DFT results

formula, case, theory, remark, areal number density of film Ti to electrode O contacts [per nm²], minimum distance between Ti in the film and O in the electrode [Å], average Ti(film)–O(electrode) bond length [Å], areal number density of film O to electrode Sr contacts [per nm²], minimum distance between O in the film and Sr in the electrode [Å], average O(film)–Sr(electrode) bond length [Å]
short-circuited SrRuO₃/BaTiO₃/SrRuO₃ (001) capacitor with a tetragonal P4mm film and SrO-terminated electrodes, "17 cation planes thick, ending in TiO2, at -2.2% biaxial strain, cubic perovskite SrRuO3 strained to fit the film, abrupt single-domain model, at the interface that the polarization points toward", r2SCAN+rVV10, not checked against measurements, 6.6, 1.82, 1.82, 26.6, 2.84, 2.84
short-circuited SrRuO₃/PbTiO₃/SrRuO₃ (001) capacitor with a tetragonal P4mm film and SrO-terminated electrodes, "17 cation planes thick, ending in TiO2, cubic perovskite SrRuO3 strained to fit the film, abrupt single-domain model, with Zr in place of all the outermost cations at its top interface, polarized away from the top interface, at the interface that the polarization points toward", r2SCAN+rVV10, not checked against measurements, 6.6, 1.80, 1.80, 26.6, 2.98, 2.98